First-principles data

[r2SCAN ΔSCF] baddeleyite-type hafnium oxide, yttrium-vacancy pair (Y(Hf)–V(O)), charge +1, on the O site with 3 Hf at 2.04 to 2.14 Å, atom: Hf with 6 O at 2.02 to 2.15 Å, 2.3 Å from the defect (remark: such values missed their lab check, which had only other elements; the frozen core may make Hf's shifts 10 to 20% too large): Hf 4f binding energy shift with respect to the pristine bulk = 0.42 eV, initial-state Hf 4f binding-energy shift with respect to the pristine crystal = 0.40 eV, final-state term of the Hf 4f CLS (referenced to the defect-free bulk) = 0.02 eV